Within r2SCAN, Pd4Cu3Au (Pmma) is found to have a plasma frequency of 4.83 eV, a rms Fermi velocity of 4.95 ×10⁵ m/s, a resistivity times mean free path of 12.3 ×10⁻¹⁶ Ω m², a lowest plasma frequency of 4.27 eV, a highest plasma frequency of 5.33 eV and a resistivity times mean free path along best axis of 8.92 ×10⁻¹⁶ Ω m².